First-principles data

## zinc selenide, Sb_Zn defect, in the q = +1 charge state
r2SCAN results
displacement of Sb from the lattice site: 0.00 Å